Computed values

1. amorphous InGaZnO_x (In/Ga/Zn molar ratio 1/4/1), O atom (bonded to 2 In, 1 Ga and 1 Zn; 3.79 Å from the defect) at an O vacancy (charge 0; the missing O was bonded to 2 Ga; nearest metals Ga at 1.7 Å, Ga at 1.7 Å, Zn at 2.7 Å, Ga at 2.9 Å and Zn at 3.1 Å): LAK on r2SCAN geometries (remark: such values missed their lab check; a learned potential made the glass) ¹⁷O quadrupole coupling C_Q (eQV_zz/h) -2.40 MHz
2. gallium zinc oxide (amorphous, 5 Ga per 1 Zn), O atom (bonded to 3 Ga and 1 Zn; 3.02 Å from the defect) at interstitial H (charge -1; as a hydroxyl; nearest metals Ga at 2.4 Å, Zn at 2.5 Å, Zn at 2.5 Å, Ga at 2.6 Å and Ga at 2.7 Å): LAK on r2SCAN geometries (remark: such values missed their lab check; a learned potential made the glass; metals trap two of the electrons; includes a lasting rearrangement of the glass) ¹⁷O quadrupole coupling C_Q (eQV_zz/h) -2.96 MHz